1. Fe5Co4Al (P4/mmm), compare: mixture: LDA computed LDA band gap 0.00 eV